Simulation summary

According to TM, wurtz-stannite Cu2FeSiS4 (parallel spin alignment) has a magnetization M of 0.50 μB per atom.
According to r2SCAN, K2BaMnV2O8 (P-3m1, #164) ((11-20) in-plane biaxial strain of -1%) has a magnetization M of 0.36 μB per atom.
At the PBEsol+SOC level, EuZnSbF (P4/nmm) shows a magnetization M of 1.72 μB per atom.
According to mBEEF, CoCu2 (P-3m1, #164) ((0001) in-plane biaxial strain of -3%) has a magnetization M of 0.58 μB per atom.